Simulation summary

## (001)-oriented triclinic Mg₇OsMo₁₆O₅₆ surface (#1)
r2SCAN results
specific surface energy: 0.22 J m-2

## YHfRe4 (P63mc), (0001) surface
r2SCAN results
specific surface energy: 2.69 J m-2